When an In atom (with a share of the trapped electrons; neighbours O at 2.10, 2.36, 2.55 and 2.60 Å; nearest metal In at 3.32 Å; 1.81 Å from the defect) at an O vacancy (charge 0; the missing O was bonded to 3 In; nearest metals In at 1.8 Å, In at 2.3 Å, In at 2.3 Å, Ga at 3.6 Å and Zn at 3.6 Å) in low-density amorphous structure of InGaZnO₄ at 5.53 grams per cubic centimetre is calculated with HSE06 ΔSCF on r2SCAN geometries (remark: not checked against measurements; a learned potential made the glass), the E_B(In 3d) − ⟨E_B(In 3d, defect-free film)⟩ is -0.77 eV.